Computed values

| Crystal | Symmetry | Functional | Result |
|---|---|---|---|
| CaCd2O3 | P-3m1 | r²SCAN | minimum calcium–oxygen bond distance d_min 2.36 Å; minimum cadmium–oxygen bond distance d_min 2.36 Å |
| Mg3Rh2PtZn3 | P-62m | r²SCAN | minimum magnesium–platinum bond distance d_min 2.61 Å; minimum magnesium–rhodium bond distance d_min 2.61 Å; minimum rhodium–zinc bond distance d_min 2.71 Å |
| HfVAu4 | P4/mmm | r²SCAN | minimum Au–Au interatomic distance 2.77 Å; minimum vanadium–gold bond distance d_min 2.84 Å; minimum hafnium–gold bond distance d_min 2.88 Å |
| C₃₀H₃₀Gd₂N₂O₁₆ | No. 2 | r2SCAN+rVV10 | minimum hydrogen–oxygen bond distance d_min 0.98 Å; minimum hydrogen–carbon bond distance d_min 1.08 Å; minimum carbon–oxygen bond distance d_min 1.25 Å; minimum nitrogen–carbon bond distance d_min 1.32 Å; minimum C–C interatomic distance 1.38 Å; minimum gadolinium–oxygen bond distance d_min 2.36 Å |
| YbB₄O₇ | No. 31 | r²SCAN | minimum boron–oxygen bond distance d_min 1.42 Å; minimum ytterbium–oxygen bond distance d_min 2.45 Å |
| Na₃Pb₂NpS₆ | No. 12 | r²SCAN | minimum neptunium–sulfur bond distance d_min 2.60 Å; minimum sodium–sulfur bond distance d_min 2.85 Å; minimum lead–sulfur bond distance d_min 2.93 Å |
| CmHAt2 | P63/mmc | r2SCAN+rVV10 | Cm–H nearest-neighbor distance 2.37 Å; Cm–At nearest-neighbor distance 3.26 Å |
| C₂H₁₂Cl₄N₄O₂OsS₂ | No. 81 | r2SCAN+rVV10 | minimum oxygen–hydrogen bond distance d_min 0.97 Å; minimum nitrogen–hydrogen bond distance d_min 1.01 Å; minimum carbon–nitrogen bond distance d_min 1.31 Å; minimum carbon–sulfur bond distance d_min 1.75 Å; minimum osmium–sulfur bond distance d_min 2.27 Å; minimum osmium–chlorine bond distance d_min 2.35 Å |
| Mn₄Co₃Ni | No. 123 | r²SCAN | minimum manganese–cobalt bond distance d_min 2.46 Å; minimum manganese–nickel bond distance d_min 2.51 Å |
| Na2HgSe2 | I4/mmm | r2SCAN+rVV10 | minimum mercury–selenium bond distance d_min 2.43 Å; minimum sodium–selenium bond distance d_min 2.98 Å |
| V₄FeRu₅ | No. 123 | r²SCAN | minimum vanadium–ruthenium bond distance d_min 2.53 Å; minimum iron–ruthenium bond distance d_min 2.61 Å |
| SrCu(CO₃)₂ | No. 2 | r2SCAN+U | minimum carbon–oxygen bond distance d_min 1.26 Å; minimum copper–oxygen bond distance d_min 1.95 Å; minimum strontium–oxygen bond distance d_min 2.52 Å |
| PuZn₂P₂ | No. 164 | r²SCAN | minimum zinc–phosphorus bond distance d_min 2.42 Å; minimum plutonium–phosphorus bond distance d_min 2.92 Å |
| BaAl₂SnS₆ | No. 15 | r2SCAN+rVV10 | minimum aluminum–sulfur bond distance d_min 2.21 Å; minimum tin–sulfur bond distance d_min 2.51 Å; minimum barium–sulfur bond distance d_min 3.15 Å |
| YCo4Sb2 | P42/mnm | r²SCAN | minimum Co–Co interatomic distance 2.39 Å; minimum cobalt–antimony bond distance d_min 2.57 Å; minimum yttrium–antimony bond distance d_min 3.04 Å |
| Pd₇Te₄ | No. 18 | r²SCAN | minimum palladium–tellurium bond distance d_min 2.57 Å |
| La₂Pd₅Si₂ | No. 123 | r²SCAN | minimum Si–Si interatomic distance 2.45 Å; minimum palladium–silicon bond distance d_min 2.46 Å; minimum lanthanum–palladium bond distance d_min 2.99 Å; minimum Pd–Pd interatomic distance 2.99 Å |
| Y₈SiSe₃S₃ | No. 166 | r²SCAN | minimum yttrium–sulfur bond distance d_min 2.74 Å; minimum yttrium–silicon bond distance d_min 2.78 Å; minimum yttrium–selenium bond distance d_min 2.89 Å |
| LaMgZn₁₀ | No. 47 | r²SCAN | minimum Zn–Zn interatomic distance 2.54 Å; minimum magnesium–zinc bond distance d_min 2.80 Å; minimum lanthanum–zinc bond distance d_min 3.17 Å |
| Mg₃Ag₃Au₂ | No. 47 | r²SCAN | minimum magnesium–gold bond distance d_min 2.80 Å; minimum magnesium–silver bond distance d_min 2.82 Å; minimum Ag–Ag interatomic distance 2.84 Å |
| Ta₄CrMn | No. 123 | r²SCAN | minimum tantalum–manganese bond distance d_min 2.66 Å; minimum tantalum–chromium bond distance d_min 2.67 Å |
| Li₄RhGeO₆ | No. 5 | r²SCAN | minimum germanium–oxygen bond distance d_min 1.89 Å; minimum rhodium–oxygen bond distance d_min 1.95 Å; minimum lithium–oxygen bond distance d_min 2.04 Å |
| CsPbI₂Cl | No. 123 | r2SCAN+rVV10 | minimum lead–chlorine bond distance d_min 2.80 Å; minimum lead–iodine bond distance d_min 3.15 Å; minimum cesium–iodine bond distance d_min 4.22 Å |
| Ba₂YAlSe₅ | No. 2 | r2SCAN+rVV10 | minimum aluminum–selenium bond distance d_min 2.34 Å; minimum yttrium–selenium bond distance d_min 2.80 Å; minimum barium–selenium bond distance d_min 3.22 Å |
| LuScS₂Br₂ | No. 25 | r2SCAN+rVV10 | minimum scandium–sulfur bond distance d_min 2.59 Å; minimum lutetium–sulfur bond distance d_min 2.62 Å; minimum scandium–bromine bond distance d_min 2.66 Å; minimum lutetium–bromine bond distance d_min 2.73 Å |
| NiRh₂Ir₂ | No. 71 | r²SCAN | minimum Ir–Ir interatomic distance 2.56 Å; minimum nickel–rhodium bond distance d_min 2.62 Å |
| C14 Laves phase YTc₂ | - | r²SCAN | minimum Tc–Tc interatomic distance 2.61 Å; minimum yttrium–technetium bond distance d_min 3.14 Å |
| HfNi₂Zn | No. 194 | r²SCAN | minimum nickel–zinc bond distance d_min 2.43 Å; minimum hafnium–nickel bond distance d_min 2.67 Å |
| SrZn₂WN₄ | No. 121 | r²SCAN | minimum tungsten–nitrogen bond distance d_min 1.87 Å; minimum zinc–nitrogen bond distance d_min 2.08 Å; minimum strontium–nitrogen bond distance d_min 2.52 Å |
| SrAuF₄ | No. 140 | r²SCAN | minimum gold–fluorine bond distance d_min 2.11 Å; minimum strontium–fluorine bond distance d_min 2.50 Å |
| ScMg₂HfPd₄ | No. 166 | r²SCAN | minimum hafnium–palladium bond distance d_min 2.76 Å; minimum magnesium–palladium bond distance d_min 2.78 Å; minimum scandium–palladium bond distance d_min 2.82 Å |
| Ra₃Cr₂H₁₂ | No. 164 | r²SCAN | minimum chromium–hydrogen bond distance d_min 1.72 Å; minimum radium–hydrogen bond distance d_min 2.76 Å |